Calculated properties

We ran HSE06 on AgMnTe2 in R3m (remark: not the ground state) and found that its largest spin moment on one atom is 4.238 μB.
We ran SevenNet-0 (machine-learned potential) on AgAlSiSe4 in I-4 and found that its formation energy is -0.54 eV per atom.
We ran LDA on Sc3IrRhPb in I4/mmm (100% unlike-species pairs, I4/mmm ordering) and found that its density of states within about 0.4 eV of the Fermi level is 0.599 states/eV per atom.
We ran PBEsol on Pt2PbGe2 in P63/mmc and found that its bulk modulus is 120 GPa.
When InGa4N5 in Cm (P = 6 GPa) is calculated with GFN1-xTB (tight binding), the volume is 12.9 Å³ per atom.
When UCu5 in F-43m is calculated with r2SCAN+SOC, the density of states within about 0.2 eV of the Fermi level is 1.648 states/eV per atom.
When hafnium titanate in P-4m2 is calculated with PBE0, the calculated smallest direct gap is 4.701 eV.
When Sr3HfTiMnO9 in P3m1 (cell parameters taken from Ba3HfTiMnO9) is calculated with HSE06, the largest spin moment on one atom is 2.982 μB.